gaseous Si(NMe2)2(NEtMe), name: bis(dimethylamido)(ethylmethylamido)silicon; G0W0@ωB97X-D3(BJ)//ωB97X-D3(BJ) (remark: not checked against measurements); binding energy of occupied level 19 counted down from the HOMO, degenerate levels counted once: 17.1 eV; binding energy of occupied level 20 counted down from the HOMO, degenerate levels counted once: 19.5 eV; binding energy of occupied level 21 counted down from the HOMO, degenerate levels counted once: 20.1 eV; binding energy of occupied level 22 counted down from the HOMO, degenerate levels counted once: 20.6 eV; binding energy of occupied level 23 counted down from the HOMO, degenerate levels counted once: 20.7 eV; binding energy of occupied level 24 counted down from the HOMO, degenerate levels counted once: 21.7 eV
gaseous GaCl(OiPr), name: chloro(isopropoxo)gallium; G0W0@ωB97X-D3(BJ)//ωB97X-D3(BJ) (remark: not checked against measurements); binding energy of occupied level 19 counted down from the HOMO, degenerate levels counted once: 22.8 eV; binding energy of occupied level 20 counted down from the HOMO, degenerate levels counted once: 24.5 eV; binding energy of occupied level 21 counted down from the HOMO, degenerate levels counted once: 24.5 eV; binding energy of occupied level 22 counted down from the HOMO, degenerate levels counted once: 24.7 eV; binding energy of occupied level 23 counted down from the HOMO, degenerate levels counted once: 26.9 eV; binding energy of occupied level 24 counted down from the HOMO, degenerate levels counted once: 26.9 eV
gaseous NbF5(py), name: pentafluoro(pyridine)niobium; G0W0@ωB97X-D3(BJ)//ωB97X-D3(BJ) (remark: not checked against measurements); binding energy of occupied level 19 counted down from the HOMO, degenerate levels counted once: 25.4 eV; binding energy of occupied level 20 counted down from the HOMO, degenerate levels counted once: 26.3 eV; binding energy of occupied level 21 counted down from the HOMO, degenerate levels counted once: 30.4 eV; binding energy of occupied level 22 counted down from the HOMO, degenerate levels counted once: 35.0 eV; binding energy of occupied level 23 counted down from the HOMO, degenerate levels counted once: 35.9 eV
gaseous Cr(PF3)2, name: bis(trifluorophosphine)chromium; G0W0@ωB97X-D3(BJ)//ωB97X-D3(BJ) (remark: not checked against measurements); binding energy of occupied level 19 counted down from the HOMO, degenerate levels counted once: 37.6 eV; binding energy of occupied level 20 counted down from the HOMO, degenerate levels counted once: 39.1 eV